When Zr_i in amorphous TaN (atom relaxed after insertion at the largest voids, unweighted mean over sites) is calculated with PBEsol on r2SCAN geometries (remark: the same calculation in r2SCAN missed its lab check; a learned potential made the glass; an estimate, as the glass settled further at some sites; single hops understate the barrier to diffusion), the solution energy at the saddle point of the lowest-barrier hop, relative to bulk Zr is 1.04 eV.
When a surface Ga atom (bonded to 5 O; 1.7 Å below the adsorbate-free surface's top heavy atom) beside reacted AlMe2Cl (split into CH3AlCl (on Ga and O) and CH3 (on Ga)) on clean β-Ga$_{2}$O$_{3}$(010) surface (adsorbate coverage of 0.73 per nm²) is calculated with PBEsol ΔSCF on r2SCAN+rVV10 geometries (remark: its lab check passed, but had no case like this; the surface is metastable, as it has a lower form; its calibration, in a metal, may not carry over; other products may be lower), the Ga 2p3/2 BE (vs. E$_{vac}$ of the adsorbate-free surface, one-point calibration to experiment) is 1123.34 eV.
When a barium substitutional on indium in InSb is calculated with DD-RSH-CAM + a hydrogenic model with r2SCAN's band mass (remark: an unsure finite-size correction; not converged with the cell's size; spin-orbit coupling matters here, and is left out; this method missed its lab check), the (1+/0) donor level above the valence band is 0.44 eV and the (1+/0) donor level below the conduction band is 0.00 eV.
When the reaction Cu(hfac)(vtms)(g) + [Al(N(CH3)2)3]2(g) → CuAl(s) + Al(N(CH3)2)2(hfac)(g) + vtms(g) + 2 HN(CH3)2(g) + 2 CH3NCH2(g) (hfac: hexafluoroacetylacetonate, vtms: vinyltrimethylsilane, SiC5H12) is calculated with ωB97M(2) with measured sublimation enthalpies and rev-vdW-DF2's formation energy of the solid (remark: the same calculation in ωB97M-V missed its lab check), the ΔH$_{rxn}$(298 K) is 3.55 eV.
We ran ωB97M-V//ωB97X-D3(BJ) on gaseous MnCp(CO)2(OH2) (name: aquadicarbonyl(cyclopentadienyl)manganese) and found that its cation relaxation energy (E$_{relaxed}$ − E$_{neutral}$ geometry) is -0.55 eV.
We ran r2SCAN+rVV10 + harmonic transition-state theory on rescaled r2SCAN geometries and vibrations on Cl migration by the interstitial mechanism in Ti2N [P42/mnm] (at rest Cl takes a site of N and pushes that atom out, in the fastest direction, along [001], under 1 bar each of HCl and H2, as if the solution stayed dilute and no compound formed) (remark: not checked against measurements; the lowest interstitial has a host atom off its site, which may take a high barrier to reach; in the undisturbed crystal it would dissolve less, bind to vacancies more strongly and perhaps move faster; one saddle of the network is mostly a move of host atoms, with an assumed prefactor; reaching this path from the most stable site may cost more) and found that its log10 permeability in atoms/(m·s) at 100 °C is -18.6, its log10 permeability in atoms/(m·s) at 400 °C is -2.9 and its log10 permeability in atoms/(m·s) at 800 °C is 4.4.
We ran r2SCAN on an oxygen substitutional on fluorine neighboring an oxygen substitutional on fluorine in cubic CaF$_{2}$ [No. 225] (charge +1, D2h symmetry, local vibrational mode: the 2nd highest of 2) (remark: may lie within the host's longitudinal optical band) and found that its harmonic frequency is 457 1/cm and its vibrational frequency in the harmonic approximation with both oxygen atoms of the defect as oxygen-18 rather than oxygen-16 is 445 1/cm.
When a gold substitutional on silicon in zinc-blende SiGe (an ordered alloy, charge 0, spin 1/2, about Cs symmetry, nucleus: Si with 4 Ge at 2.35 to 2.40 Å, 4.78 Å from the atom with the most spin) is calculated with HSE06 (remark: not the lowest state that a search found; the ground state is unsure; sensitive to the k-mesh; rough, as it's sensitive to the k-mesh; the isotropic part lacks core polarization), the ²⁹Si A-tensor principal component of least magnitude is 7.09 MHz, the intermediate-magnitude principal value of the ²⁹Si hyperfine tensor is 7.35 MHz and the largest-magnitude principal component of A(²⁹Si) is 12.6 MHz.
We ran RPBE//r2SCAN+rVV10 on the reaction Zr* + 4 F* + 3 HNMe2(g) → ZrF(NMe2)3(g) + 3 HF(g) at the added Zr atom (originally bonded to 6 F) on β-ZrF4(100) with one added ZrF4 unit (1.54 nm² cell) (remark: r2SCAN+rVV10 missed its lab check on which materials etch) and found that its net reaction energy per atom removed is 3.64 eV.
We ran rev-vdW-DF2//r2SCAN+rVV10 on the etch step (*Si)(*SiH)2Si• + XeF2(g) → (*Si)(*SiH)2SiF + XeF(g) (the dangling bond taking F from XeF2) on (110) surface of silicon with every outermost atom terminated by a single hydrogen atom (in-plane cell area of 1.25 nm²) (remark: not checked against measurements; other bonds change too) and found that its E$_{rxn}$ (non-interacting products minus non-interacting reactants) is -2.98 eV, its reaction energy before product desorption (relative to isolated reactants) is -5.75 eV and its desorption energy of the gas-phase product is 2.77 eV.
When Sn on Zn's site near the interface of amorphous Al2O3 on amorphous InGaZn4O7 (2.7 Å into the amorphous InGaZn4O7 from interface 2, at a site bonded to 4 O) is calculated with TASK (remark: one site in one model; not converged with the cell's size; the same calculation in HSE06 missed its lab check), the effective electron correlation energy, U_eff, of the defect in charge state +1 is -1.57 eV.
We ran optB86b-vdW on r2SCAN geometries on Ru on Ni's site in Ni2Al3 [P-3m1] (rich limits set by the pure elements or spontaneous vacancies, ignoring other compounds) (remark: not checked against measurements) and found that its solution energy of Ru under Ni-rich conditions, relative to bulk Ru is 0.57 eV and its solution energy of Ru under Al-rich conditions, relative to bulk Ru is -0.97 eV.
When a fluorine substitutional on oxygen neighboring an oxygen vacancy in α-quartz SiO$_{2}$ [No. 154] (spin-polarized, total moment 1 μB at charge state +2 and 0 μB at charge state +1, not the lowest-energy structure but a metastable one at charge state +1) is calculated with HSE06 (remark: one charge is never the lowest (negative U); the pair isn't bound at some charges; such values missed their lab check), the PL band width W(0 K) for electron capture by the +2 state is 0.69 eV and the free-to-bound emission linewidth at 0 K (hole capture in charge state +1) is 0.60 eV.
We ran one-shot HSE06 on r2SCAN+rVV10 orbitals and geometries on an M-phase (P21/c) Hf$_{0.5}$Zr$_{0.5}$O$_{2}$ (011) film with 8 layers of metal ions and vacuum on both sides (alternating Hf and Zr planes, 1 HF adsorbed per 38 Å² cell on each surface) (remark: not checked against measurements) and found that its specific surface energy (mean of both faces, relative to the crystal and free HF at 0 K) is 0.36 J m-2, its total energy referenced to the bulk monoclinic (P21/c) crystal and isolated HF molecules at T = 0 K is 105.8 meV per cation and its ΔE$_{ads}$ per HF vs. the bare slab (exothermic if negative) is -2.783 eV.
We ran r2SCAN on an ordered alloy with Nb on 1 of 16 Ru sites in Ru [No. 194] (electrically neutral P$\bar{6}$m2 cell of Ru$_{15}$Nb, tensile test along [0001], fully relaxed apart from the imposed strain) and found that its transverse strain perpendicular to the loading direction and to [2$\bar{1}$$\bar{1}$0] at 1% tensile strain is -0.2 %, its transverse strain perpendicular to the loading direction and to [2$\bar{1}$$\bar{1}$0] at 2.5% tensile strain is -0.5 %, its transverse strain perpendicular to the loading direction and to [2$\bar{1}$$\bar{1}$0] at 5% tensile strain is -1.0 %, its transverse strain perpendicular to the loading direction and to [2$\bar{1}$$\bar{1}$0] at 7.5% tensile strain is -1.4 %, its transverse strain perpendicular to the loading direction and to [2$\bar{1}$$\bar{1}$0] at 8.8% tensile strain is -1.6 % and its transverse strain perpendicular to the loading direction and to [2$\bar{1}$$\bar{1}$0] at 10% tensile strain is -1.8 %.
When an O atom (neighbours Ga at 1.82 Å (which has 4 O), In at 2.13 Å (6 O), In at 2.19 Å (6 O); 3.36 Å from the defect) at an O vacancy (charge +2; the missing O was bonded to 1 In and 2 Ga; nearest metals In at 2.3 Å, Ga at 2.3 Å, Ga at 2.4 Å, In at 2.9 Å and In at 3.4 Å) in amorphous In-Ga-Zn-O (In:Ga:Zn = 3:2:1) (1 eV line broadening, absolute energy scale set by the measured peak of ZnO) is calculated with LAK with a full core hole on r2SCAN geometries (remark: such values missed their lab check; a learned potential made the glass; includes a lasting rearrangement of the glass), the energy of the 5th of 5 peaks in the oxygen K-edge X-ray absorption spectrum is 544.4 eV.
When an yttrium substitutional on aluminum neighboring a nitrogen vacancy in AlN (lowest-energy configuration for each charge state) is calculated with r2SCAN (remark: the spin is unsure; not checked against measurements), the minimum principal component of the elastic dipole tensor, charge state -1, Fermi level at the valence band maximum (positive for expansion) is 6.7 eV, the P$_{2}$ (principal elastic dipole components ordered P$_{1}$ ≤ P$_{2}$ ≤ P$_{3}$, positive = expansive), q = -1, E$_{F}$ = E$_{VBM}$ is 18.0 eV and the most positive principal value of the elastic dipole tensor for charge state -1, Fermi level pinned at the VBM (positive for an expansive defect) is 21.9 eV.
We ran ωB97M-V/SMD//B3LYP-D4 on the second transition state for Al–Sb bond cleavage in Al(OH)$_{2}$(H$_{2}$O)-SbH$_{2}$ (AlSb cluster model) by HBr in aqueous solution (3 further explicit waters, etchant at 1 mol/L, its parts already together, a path on which the metal first binds the new group; at this point: Al-Sb breaks) and found that its Al-Sb Wiberg bond order (bond to the leaving group) is 0.28.
When one Li atom on free-standing pristine graphene, at 2% biaxial tension is calculated with r2SCAN+rVV10 (remark: this method missed its lab check), the binding energy at the most stable site, relative to the free atom (positive = bound) is 1.58 eV, the ΔE$_{TS}$ for atom permeation, referenced to the gas-phase atom is 5.09 eV, the ΔE at the most stable site vs. bulk Li is 0.04 eV and the energy change on moving one Li atom from the bulk to the transition state for crossing the sheet is 6.71 eV.
When SiF$_{3}$N(CH$_{3}$)$_{2}$(ads) → SiF$_{2}$N(CH$_{3}$)$_{2}$(ads) + F(ads) on Si-terminated Mo$_{5}$Si$_{3}$(110) is calculated with harmonic transition-state theory on rev-vdW-DF2 (remark: this method missed its lab check on barriers), the log10(k$_{1}$/s⁻¹), forward step, T = 200 °C is 2.7, the log10(k$_{1}$/s⁻¹), forward step, T = 300 °C is 4.0, the log10(k$_{1}$/s⁻¹), forward step, T = 400 °C is 4.9, the common logarithm of the rate constant of the back reaction in s⁻¹ per site, at 300 °C and unit coverages is 0.5 and the log10 γ at 300 °C, γ = reaction probability per gas-surface collision is -8.8.
We ran rev-vdW-DF2 on an ordered monolayer of the phosphonic acid C6H6F9O3P (R-PO(OH)2 → RPO3H* + H*, R = 1H,1H,2H,2H-perfluorohexyl, H* on a surface anion) on clean GaN(10$\bar{1}$0) surface (molecular coverage 2.43 nm⁻², 2 per periodic cell) (remark: protons moved, so the layer isn't quite the equation's product) and found that its number of gauche defects in the tails is 0 per cell, its average number of bonds to the surface is 2 per molecule and its average distance from the adsorbate's O to the surface Ga atoms it is bonded to is 1.85 Å.
When a Mo atom (bonded to 5 Cl, and to 4 Ta of the surface) of intact adsorbed MoCl5 on bare Ta(110) (coverage 0.81 per nm²) is calculated with PBEsol ΔSCF on r2SCAN+rVV10 geometries (remark: its lab check passed, but had no case like this; its calibration, in a metal, may not carry over; at best metastable, as a reacted form is lower; less sure for a transition metal in a compound), the BE(Mo 3d5/2) relative to the Fermi edge with single-line experimental calibration is 227.67 eV.
We ran rev-vdW-DF2 on an ordered monolayer of the alkyne C8H6 (R-C≡CH → RCC* + ½ H2, R = phenyl) on bare TiN(100) (3.74 molecules per nm², 1 per cell) (remark: this kind of calculation missed its lab check; such tilts were far too large) and found that its angle between the chain axis and the surface normal is 57 degrees.
We ran HSE06 + transition-state theory with r2SCAN prefactors on a single H substituting for one O in amorphous In–Ge oxide of composition In:Ge = 5:1 (averaged over sites) (remark: a learned potential made the glass; not checked against measurements; in r2SCAN it would probably ionise first at some sites) and found that its log10(k/s⁻¹) for the lowest-barrier M–H → hydroxyl conversion at 100 °C, q = +1 is -0.2, its log10(k/s⁻¹) for the lowest-barrier M–H → hydroxyl conversion at 250 °C, q = +1 is 3.6 and its log10(k/s⁻¹) for the lowest-barrier M–H → hydroxyl conversion at 400 °C, q = +1 is 5.8.
We ran HSE06 on Mg on C's site next to N on C's site in C [Fd-3m] (charge 0, spin 1/2, about Cs symmetry, nucleus: Mg with 1 N at 1.80 Å and 11 C at 1.84 to 2.57 Å, part of the defect, 1.87 Å from the atom with the most spin) (remark: the isotropic part lacks core polarization) and found that its ²⁵Mg HFC principal component A$_{ii}$ (smallest in magnitude) is -3.10 MHz, its intermediate-magnitude principal value of the ²⁵Mg hyperfine tensor is 19.1 MHz and its principal value of A(²⁵Mg) with the greatest magnitude is 19.4 MHz.
When Lu-substituted polar orthorhombic HfO$_{2}$ with Lu on 6.25% of cation sites and 1.56% of the O sites vacant to compensate it ((111) film with ε$_{xx}$ = ε$_{yy}$ = -2% in the film plane, one Hf$_{30}$Lu$_{2}$O$_{63}$ SQS supercell, all polar units switched together via the tetragonal phase) is calculated with PBEsol (remark: the same calculation in r2SCAN+rVV10 missed its lab check; real films switch at far lower fields), the intrinsic coercive field for forward switching, from the steepest slope of the energy path is 12.5 MV/cm and the intrinsic switching field from the maximum slope of the energy path, backward is 11.6 MV/cm.
When the recoil ejection of NH3 from the surface of initially bare β-Si3N4(10-10), then modified (added HF: 6.8 per nm²) (kick along the outward normal to the group NH3 as a whole, which has no covalent bonds to the surface and whose N lies 0.69 Å below the highest atom, 1.32 nm² cell at 0 K) is calculated with r2SCAN (remark: on a coarse k-mesh that may miss the band edges), the computed slab band gap before the recoil is 4.91 eV.
We ran r2SCAN+rVV10//rev-vdW-DF2 on the surface reaction Zr(C$_{2}$H$_{5}$)Br$_{3}$* → Zr(C$_{2}$H$_{4}$)Br$_{3}$* + H* on aluminum-terminated D023-ZrAl$_{3}$(110) (remark: this method puts whole depositions too far uphill) and found that its ΔE$_{rxn}$ (species adsorbed separately) is -0.04 eV.
We ran r2SCAN+rVV10 on the reaction Si-O + CH3OH → Si-OCH3 + H-O of one molecule with one Si-O bond in BPSG dielectric containing three boron and two phosphorus atoms per 14 silicon atoms (represented by Si$_{28}$B$_{6}$P$_{4}$O$_{75}$) (at one 1.66 Å bond picked for a low transition state, with the attacked Si bonded to 4 O, and the leaving O to 1 P and 1 Si at an angle of 123° to the bond, at the transition state) (remark: the glass is a bond-switching model; other bonds change too; a higher saddle may lie on the way) and found that its partial charge of the attacked silicon from Bader analysis is 3.25 e, its Bader charge on the leaving O atom is -1.51 e, its net atomic charge of the molecule's O from Bader analysis is -1.36 e and its Bader charge of the transferred hydrogen is 0.69 e.
When a twofold-coordinated N with a dangling bond (bonded to two Si) near Si$_{3}$N$_{4}$/Al$_{0.25}$Ga$_{0.75}$N interfaces on polar Al$_{0.25}$Ga$_{0.75}$N faces (4.8 Å into the amorphous Si3N4 from interface 2, the N face, (000-1), of Al0.25Ga0.75N against Si3N4, total charge 0, reaction: N-H → bare N + H on a nearby anion) is calculated with HISS (remark: one path at one site in one model; not checked against measurements), the forward barrier height is 0.28 eV, the back-reaction barrier, E$_{b}$,rev is 0.49 eV and the energy difference between final and initial states, E$_{f}$ − E$_{i}$ is -0.21 eV.
We ran HSE06 on a single Ni atom adsorbed on a free-standing 2H-WS$_{2}$ monolayer at +4% biaxial strain (remark: such values missed their lab check) and found that its (1+/0) donor level above the valence band is 0.53 eV, its (1+/0) donor level below the conduction band is 0.85 eV and its CTL (+1/0) w.r.t. vacuum is -5.35 eV.
We ran r2SCAN ΔSCF on r2SCAN+rVV10 geometries on an N atom (in C3H9NOZr; bonded to 2 C and Zr) of the adsorbed product of the step (O)2Zr(NEtMe)2* + H2O → (O)2Zr(NEtMe)(OH)* + HNEtMe (earlier: Zr(NEtMe)4 binds at O-H and loses NEtMe as HNEtMe, then the grafted group loses NEtMe as HNEtMe to another O-H) on hydroxyl-covered monoclinic ZrO$_{2}$($\bar{1}$11) with a bridging OH density of 4.5 × 10¹⁴ cm⁻² (adsorbate coverage of 0.75 per nm²) (remark: not checked against measurements; the product may have lower forms) and found that its N 1s CLS vs. N bonded to 2 C and Zr in gaseous tetrakis(ethylmethylamido)zirconium(IV) is -0.45 eV, its initial-state part of the N 1s shift (relative to N bonded to 2 C and Zr in gaseous Zr(NEtMe)4) is 0.31 eV and its final-state (screening) part of the N 1s shift (relative to N bonded to 2 C and Zr in gaseous Zr(NEtMe)4) is -0.76 eV.